DFT results

the coincidence interface of Ir(111) with N-terminated WC-type TaN(0001) (coincidence-site match of 16:13 surface cells, θ = 13.9°, TaN strain 2.7%, 2.7%) was studied in DFT (PBEsol) (remark: not checked against measurements; an idealized interface), where its energy per unit area to cleave the Ir just behind its interfacial layer equals 5.14 J m-2.
the coincidence interface of Ir(111) with Ti-terminated TiN(111) (coincidence-site match of 16:13 surface cells, θ = 13.9°, TiN strain 0.8%, 0.8%) was studied in DFT (PBEsol) (remark: not checked against measurements; an idealized interface), where its energy per unit area to cleave the Ir just behind its interfacial layer equals 4.05 J m-2.
the coherent interface of Ir(111) with Ru(0001) (matched at 1:1 surface cells, rotated by 0°, Ru strained by 0.5% and 0.5%) was studied in r2SCAN+rVV10 (remark: not checked against measurements; an idealized interface), where its energy per unit area to cleave the Ir just behind its interfacial layer equals 5.67 J m-2.
the coincidence interface of Ir(111) with bcc Ta(110) (matched at 6:5 surface cells, rotated by 19.5°, Ta strained by 0.8% and -1.3%) was studied in DFT (PBEsol) (remark: not checked against measurements; an idealized interface), where its energy per unit area to cleave the Ir just behind its interfacial layer equals 4.05 J m-2.